| crystal | symmetry | system | functional | remark | surface energy σ [J m-2] | measured |
|---|---|---|---|---|---|---|
| TaMoCN | #156 | (11-20)-oriented surface, film 4.4 angstroms in thickness | PBEsol | - | 3.12 | - |
| CsInTe3 | #14 | (010)-oriented surface, film 19.9 angstroms in thickness | rSCAN | doubtful: it includes the strain energy of another functional's geometry | 0.10 | - |
| MgO | - | (001)-oriented surface, film 6.4 angstroms in thickness | PBE+D3 | - | 1.28 | surface energy = 1.2 J/m² ((001) face, extrapolated to 0 K) |
| orthorhombic LaInO3 | #62 | (100)-oriented surface, film 11.9 angstroms in thickness | PBEsol | - | 1.06 | - |
| WZ InAs | - | (11-20)-oriented surface, film 8.5 angstroms in thickness | PET-OMAD-S (machine-learned potential) | - | 0.47 | InAs (F-43m): surface energy = 0.43 J/m² (single crystal, (110) face, indentation) |
| geikielite (MgTiO3) | - | (11-20)-oriented surface, film 7.6 angstroms in thickness | LDA+U | doubtful: it includes the strain energy of another functional's geometry | 1.82 | - |
| full-Heusler Co2FeAl | - | (110)-oriented surface, film 6.0 angstroms in thickness | PBE | doubtful: it includes the strain energy of another functional's geometry | 2.29 | - |
| zinc-blende AlP | #216 | (110)-oriented surface, film 13.6 angstroms in thickness | r2SCAN | doubtful: it includes the strain energy of another functional's geometry | 1.05 | - |